Computed values

When AlRbPH (P6_3mc, hexagonal) ((0001)-plane biaxial strain: +1.5%) is calculated with DFT (LDA), the cell volume per atom is 21.0 Å³/atom.
When Fe2Si (P-3m1) (+0.5% biaxial strain in the (0001) plane) is calculated with TM, the cell volume per atom is 10.5 Å³/atom.